formula & space group & system & observed & theory & remark & result \\
\hline
Cu₂LaAsP & Cmmm, No. 65 & - & - & r2SCAN & - & density 6.908 g/cm³; mean distance to the nearest neighbour 2.533 Å; lattice constant a 5.595 Å; lattice constant b 11.33 Å; lattice constant c 5.640 Å \\
Ti4Ru5Al & P4/mmm & - & - & SG4 & doubtful: it includes the strain energy of another functional's geometry & formation energy -0.75 eV per atom \\
PdMg₂ & Fm3̄m, No. 225 & - & - & LDA & - & bulk modulus 65 GPa \\
Mo3CAs & Cmcm & +0.5% biaxial strain in the (001) plane & - & MACE-MPA-0 (machine-learned potential) & - & volume 13.2 Å³ per atom \\
Y₅O₇ & C2/m, No. 12 & - & - & PBEsol & - & formation energy -3.48 eV per atom \\
As₂SSe₂ & R3̄m, No. 166 & [112̄0] axis strained by +2.4%, remaining dimensions unchanged & - & r²SCAN+D3(BJ) & - & computed smallest direct gap 0.555 eV \\
PtCu₆Rh & P6̄m2, No. 187 & - & - & PBEsol & - & formation energy -0.02 eV per atom \\
CdNi₃ & I4/mmm, No. 139 & fixed Ni₃Zn cell & - & LDA & - & density of states within about 0.2 eV of the Fermi level 1.143 states/eV per atom; spin polarisation near the Fermi level -35.12 %; largest spin moment on one atom 0.273 μB \\
NaSbTe₂ & C2/c, No. 15 & - & - & HSE06 & - & volume 33.3 Å³ per atom \\
Cu8In2Sb & C2/m & - & - & PBEsol & - & density of states within about 0.4 eV of the Fermi level 0.261 states/eV per atom \\
alpha-SrSiO₃ & C2/c, No. 15 & biaxial ε_∥ = -1%, (010) plane & - & PBE0 & - & computed smallest direct gap 7.245 eV \\
Y3Ru2Pb & P4/mmm & - & - & HSE06 & - & density of states within about 0.2 eV of the Fermi level 0.433 states/eV per atom \\
MnMgTeO₆ & P312, No. 149 & external pressure of 6 GPa & - & r2SCAN & not the ground state & volume 10.3 Å³ per atom \\
Be₃MgGe₄P₈ & C2, No. 5 & biaxial ε_∥ = -2.25%, (001) plane & - & r2SCAN & doubtful: two programs disagree under PBEsol & energy relative to the unstrained cell 11.70 meV/atom \\
Pu2C3-type Y₂C₃ & - & [001] axis strained by +2.4%, remaining dimensions unchanged & - & r2SCAN & - & mean distance to the nearest neighbour 1.801 Å; shortest distance from C to its first shell of neighbours 1.330 Å; longest distance from C to its first shell of neighbours 1.340 Å \\
Cd₂Ti₆C & Fm3̄m, No. 225 & fixed Ti₆Al₂C cell & - & BEEF-vdW & - & computed band gap 0.00 eV \\
hexagonal SnNi₃ & - & external pressure of 8 GPa & - & r2SCAN & - & density of states within about 0.2 eV of the Fermi level 0.528 states/eV per atom \\
PtNi & Pmmn & - & PtNi (disordered, Fm-3m): saturation moment per atom 0.25 μB (disordered, vibrating sample magnetometer) & r2SCAN & - & magnetic moment 0.62 μB per atom \\
ScAl2B5N8 & P3m1 & - & - & rVV10 & - & formation energy -0.47 eV per atom \\
IrAsTe & Pca2₁, No. 29 & uniaxial strain ∥ [010]: -1.5% & - & mBJ & - & electron effective mass 0.79 electron masses \\
Pt3Ir2Co5 & P3m1 & - & - & PBEsol+DMFT & - & largest lasting moment of a d shell in the paramagnet 1.129 μB; largest instantaneous moment of a d shell 1.729 μB; mass enhancement of the quasiparticles 2.235 \\
CO₂ & P4₂/mnm, No. 136 & - & CO2 (Pa-3): bulk modulus 6.35 GPa (150 K, adiabatic) & optB86b-vdW & - & bulk modulus 9 GPa \\
YbRbO₂ & R3̄m, No. 166 & - & - & PBEsol & - & electron effective mass 0.55 electron masses \\
Ir₆Y₂B & Fm3̄m, No. 225 & biaxial ε_∥ = -2%, (001) plane & - & HSE06 & - & volume 14.8 Å³ per atom \\
Pb2FeTaO6 & Pmm2 & -1% uniaxial strain along [001] & - & r2SCAN & not the ground state & magnetic moment 0.50 μB per atom \\
L21 AlCu₂Ti & - & fixed TiIr₂Al cell & - & HSE06 & - & computed band gap 0.00 eV \\
MnFe2PtNi2 & P4mm & -1% biaxial strain in the (001) plane & - & PBEsol+DMFT & - & computed band gap 0.00 eV \\
MoV₂Se₆ & P6̄m2, No. 187 & uniaxial strain ∥ [112̄0]: +1% & - & r²SCAN+rVV10 & - & lattice constant a 3.327 Å; lattice constant c 19.95 Å; density 5.794 g/cm³; mean distance to the nearest neighbour 2.502 Å; shortest distance from Se to its first shell of neighbours 2.488 Å; longest distance from Se to its first shell of neighbours 2.540 Å \\
Al₈Fe₄Hf & I4/mmm, No. 139 & - & - & r2SCAN & doubtful & volume 14.0 Å³ per atom \\
Pd₄ZrW₂Ge₂Si₂ & Immm, No. 71 & - & - & PET-OMat-S (machine-learned potential) & - & formation energy -0.36 eV per atom \\
Sn₃TiS₄Te₄ & C2, No. 5 & - & - & HSE06 & - & density of states within about 0.4 eV of the Fermi level 0.239 states/eV per atom \\
Al₂Co₂AuFeTi₂ & P4̄m2, No. 115 & - & - & AM05 & - & density of states within about 0.4 eV of the Fermi level 0.605 states/eV per atom; largest spin moment on one atom 0.938 μB \\